DFT results

[optB88-vdW//rev-vdW-DF2] reaction Ru(acac)2(CO)2(g) + 6 Zn(C2H5)2(g) → Ru(s) + 6 Zn(g) + 15 C2H4(g) + 6 CO(g) + 7 H2(g), acac: acetylacetonate (remark: this method missed its lab check, putting depositions too far uphill): reaction energy without zero-point or thermal corrections = 20.82 eV, Gibbs free energy change at 200 °C for gaseous reactants and products each at 1 bar = 0.95 eV, Gibbs free energy change at 300 °C for gaseous reactants and products each at 1 bar = -2.65 eV, Gibbs free energy change at 400 °C for gaseous reactants and products each at 1 bar = -6.24 eV
[RPBE//rev-vdW-DF2] the reaction Mo(C6H6)2(g) + 6 N2H4(g) → Mo(s) + 12 HCN(g) + 12 H2(g) (remark: this method missed its lab check, putting depositions too far uphill): reaction energy without zero-point or thermal corrections = 10.48 eV, Gibbs free energy change at 200 °C for gaseous reactants and products each at 1 bar = -4.66 eV, Gibbs free energy change at 300 °C for gaseous reactants and products each at 1 bar = -7.11 eV, Gibbs free energy change at 400 °C for gaseous reactants and products each at 1 bar = -9.59 eV